DFT results

Co2O5P (I41/amd) was studied in r2SCAN+U, where its principal component of the electric field gradient at the cobalt site equals 11.5 ×10²¹ V/m², its EFG asymmetry (Co) equals 0.48, its absolute value of the nuclear quadrupole coupling constant of cobalt equals 117 MHz, its highest nuclear quadrupole resonance frequency of cobalt equals 24.5 MHz, its principal component of the electric field gradient at the phosphorus site equals 1.28 ×10²¹ V/m² and its EFG asymmetry (P) equals 0.00.